[r²SCAN] NaScSi2O6 (C2/c): mass density = 3.21 g/cc, E_hull (compound itself excluded from the hull) = -32 meV per atom, E_coh = 6.31 eV per atom
[r²SCAN] OsAl (Pm-3m): mass density = 13.40 g/cc, E_coh = 6.30 eV per atom, N(E_F) = 0.619 per eV per atom [expt.: density 13.288 g/cm³ (X-ray)]
[r²SCAN] La2C2Se (C2/c): mass density = 5.77 g/cc, E_hull (compound itself excluded from the hull) = -51 meV per atom, E_coh = 6.27 eV per atom, N(E_F) = 0.27 per eV per atom
[r²SCAN] Y4Pt3Si (P21/m): mass density = 9.02 g/cc, E_hull (compound itself excluded from the hull) = 22 meV per atom, E_coh = 5.99 eV per atom, N(E_F) = 0.62 per eV per atom
[r²SCAN] Pt3Bi2Se2 (C2/m): mass density = 11.93 g/cc, E_hull (compound itself excluded from the hull) = 26 meV per atom, E_coh = 4.14 eV per atom, N(E_F) = 0.27 per eV per atom
[r²SCAN] K4CaF6 (R-3c): mass density = 2.62 g/cc, E_hull (compound itself excluded from the hull) = 29 meV per atom, E_coh = 4.24 eV per atom
[r²SCAN] Cs2SiB4O9 (C2): mass density = 3.52 g/cc, E_hull (compound itself excluded from the hull) = -10 meV per atom, E_coh = 6.16 eV per atom
[r²SCAN] zircon-type YVO4: mass density = 4.24 g/cc, E_hull (compound itself excluded from the hull) = -200 meV per atom, E_coh = 6.65 eV per atom [expt.: density 4.21 g/cm³ (zircon)]
[vdW-DF-cx] GeMoO2 (Cmce): mass density = 6.36 g/cc, E_hull (compound itself excluded from the hull) = 396 meV per atom, N(E_F) = 0.25 per eV per atom
[r2SCAN+rVV10] AgZnInTe3 (C2221): mass density = 5.88 g/cc, E_hull (compound itself excluded from the hull) = 10 meV per atom, E_coh = 2.89 eV per atom
[r²SCAN] Sm3Rh2Ge3 (Cmcm): mass density = 8.67 g/cc, E_hull (compound itself excluded from the hull) = 10 meV per atom, N(E_F) = 0.50 per eV per atom
[r2SCAN+rVV10] Hg7Cd8MoSe8S8 (P1): mass density = 6.35 g/cc, E_hull (compound itself excluded from the hull) = 142 meV per atom, E_coh = 2.56 eV per atom, N(E_F) = 0.08 per eV per atom
[r²SCAN] Hf6Os7Al16 (Fm-3m): mass density = 10.21 g/cc, E_hull (compound itself excluded from the hull) = 45 meV per atom, E_coh = 5.85 eV per atom, N(E_F) = 0.53 per eV per atom
[r²SCAN] Co3Ge4 (C2/m): mass density = 7.90 g/cc, E_hull (compound itself excluded from the hull) = 76 meV per atom, E_coh = 4.24 eV per atom, N(E_F) = 0.52 per eV per atom
[r2SCAN+rVV10] Zr4BN2 (Cmcm): mass density = 6.76 g/cc, E_hull (compound itself excluded from the hull) = 55 meV per atom, E_coh = 7.08 eV per atom, N(E_F) = 0.31 per eV per atom
[r²SCAN] Rh3BSb (P63/mmc): mass density = 10.43 g/cc, E_hull (compound itself excluded from the hull) = 16 meV per atom, E_coh = 5.41 eV per atom, N(E_F) = 0.53 per eV per atom
[r²SCAN] V2SiC (P63/mmc): mass density = 5.27 g/cc, E_hull (compound itself excluded from the hull) = 41 meV per atom, E_coh = 5.99 eV per atom, N(E_F) = 0.48 per eV per atom
[r²SCAN] TiRe3 (Immm): mass density = 16.99 g/cc, E_hull (compound itself excluded from the hull) = 56 meV per atom, E_coh = 7.11 eV per atom, N(E_F) = 0.61 per eV per atom
[r²SCAN] ScMoO4 (P2/c): mass density = 5.04 g/cc, E_hull (compound itself excluded from the hull) = 54 meV per atom, E_coh = 6.31 eV per atom
[r²SCAN] Ho5Ir3 (P63/mcm): mass density = 12.86 g/cc, E_hull (compound itself excluded from the hull) = 47 meV per atom, N(E_F) = 0.54 per eV per atom
[r2SCAN0] Sr24Hf5SbO36 (P-3): mass density = 5.99 g/cc, E_hull (compound itself excluded from the hull) = 91 meV per atom
[r2SCAN0] Ba16Zr7MoO32 (P4/mmm): mass density = 6.16 g/cc, E_hull (compound itself excluded from the hull) = -3 meV per atom
[r²SCAN] VMo4Ge3 (I4/mcm): mass density = 9.22 g/cc, E_hull (compound itself excluded from the hull) = 30 meV per atom, E_coh = 5.05 eV per atom, N(E_F) = 0.51 per eV per atom
[r²SCAN] Sc5P4Se (I4/m): mass density = 3.72 g/cc, E_hull (compound itself excluded from the hull) = 4 meV per atom, E_coh = 5.40 eV per atom, N(E_F) = 0.20 per eV per atom
[r2SCAN+rVV10] Na3MoN3 (Cc): mass density = 3.30 g/cc, E_hull (compound itself excluded from the hull) = -58 meV per atom, E_coh = 3.96 eV per atom
[r²SCAN] WGe2 (Pnma): mass density = 11.58 g/cc, E_hull (compound itself excluded from the hull) = 69 meV per atom, E_coh = 5.17 eV per atom, N(E_F) = 0.11 per eV per atom [expt.: WGe2 (MoSi2 type, I4/mmm): density 12.1 g/cm³ (X-ray density, Ge-rich limit of homogeneity range, X-ray powder diffraction)]
[r2SCAN+rVV10] BaGdCuSe3 (Cmcm): mass density = 6.36 g/cc, E_hull (compound itself excluded from the hull) = -64 meV per atom, E_coh = 4.95 eV per atom
[r²SCAN] YTa3C4 (Cmmm): mass density = 11.74 g/cc, E_hull (compound itself excluded from the hull) = 35 meV per atom, E_coh = 7.94 eV per atom, N(E_F) = 0.27 per eV per atom
[r²SCAN] Ca5Co3Si4O16 (P-1): mass density = 3.52 g/cc, E_hull (compound itself excluded from the hull) = 27 meV per atom, E_coh = 5.98 eV per atom
[r2SCAN+rVV10] Hf3Ti7Ga3Sb3 (P-62m): mass density = 8.25 g/cc, E_hull (compound itself excluded from the hull) = 46 meV per atom, E_coh = 5.07 eV per atom, N(E_F) = 0.50 per eV per atom
[r²SCAN] Ti2Cr2C3 (C2/m): mass density = 5.32 g/cc, E_hull (compound itself excluded from the hull) = 27 meV per atom, E_coh = 6.13 eV per atom, N(E_F) = 0.44 per eV per atom
[r²SCAN] Bi4Mg8ZnO18 (P3), non-spin-polarized: mass density = 6.44 g/cc, E_coh = 4.44 eV per atom